compound; case; theory; remark; surface segregation energy from a substitutional site in bulk W, solute left at its as-cleaved site (negative if bound) [eV]
Mg solute at the Σ5(210)[001] STGB in bcc W; 1 solute atom per 0.90 nm²; r2SCAN meta-GGA; not checked against measurements; -1.57